r2SCAN+rVV10 run on CsLuO2(0001) surface (P63/mmc) finished: semilocal electron affinity = -1.30 eV, semilocal ionisation energy = 1.64 eV
r2SCAN+rVV10 run on strontium niobium oxynitride(310) surface (Ima2) finished: semilocal electron affinity = 3.53 eV, semilocal ionisation energy = 5.32 eV
r2SCAN+rVV10 run on LaBi3O4I4(010) surface (Amm2) finished: semilocal electron affinity = 3.80 eV, semilocal ionisation energy = 5.86 eV
r2SCAN+rVV10 run on BiTeI (P3m1), (11-20) surface finished: semilocal electron affinity = 4.15 eV, semilocal ionisation energy = 5.64 eV
r2SCAN+rVV10 run on TlAs4O6Br (P6/mmm), (0001) surface finished: semilocal electron affinity = 2.89 eV, semilocal ionisation energy = 6.49 eV
r2SCAN+rVV10 run on BaSbSe2F(001) surface (P-1) finished: semilocal electron affinity = 4.29 eV, semilocal ionisation energy = 5.71 eV
r2SCAN+rVV10 run on Rb3Au3Sb2(0001) surface (R-3m) finished: semilocal electron affinity = 1.65 eV, semilocal ionisation energy = 2.92 eV
r2SCAN+rVV10 run on BiCdSe2Br(101) surface (Pnma) finished: semilocal electron affinity = 4.18 eV, semilocal ionisation energy = 6.10 eV
r2SCAN+rVV10 run on YInF6(100) surface (Pmn21) finished: semilocal electron affinity = 4.25 eV, semilocal ionisation energy = 9.90 eV
r2SCAN+rVV10 run on NbSe2Cl2(001) surface (P-1) finished: semilocal electron affinity = 4.15 eV, semilocal ionisation energy = 5.26 eV
r2SCAN+rVV10 run on In2AlAsSe3(010) surface (Cm) finished: semilocal electron affinity = 4.48 eV, semilocal ionisation energy = 5.52 eV
r2SCAN+rVV10 run on Pb(AsF6)F3 (P-1), (001) surface finished: semilocal electron affinity = 9.11 eV, semilocal ionisation energy = 10.90 eV